First-principles data

Q: What does PBEsol ΔSCF on r²SCAN+rVV10 geometries give for a surface O atom (bonded to Si, and to Hf of the adsorbate; 0.4 Å below the adsorbate-free surface's top heavy atom) beside the adsorbed product of the step O-Hf(OiPr)3* + H2O → O-Hf(OH)(OiPr)2* + iPrOH (earlier: Hf(OiPr)4 monomer binds at O-H and loses OiPr as iPrOH) on hydroxylated α-cristobalite SiO2(101) (single silanols, 4.9 OH/nm²) (coverage = 0.61/nm2) (remark: its lab check passed, but had no case like this; the product may have lower forms)?
A: The O 1s binding energy (referenced to the vacuum level of the adsorbate-free surface, calibrated to one measured line) is 536.99 eV and the XPS chemical shift of O 1s from the substrate component is -0.95 eV.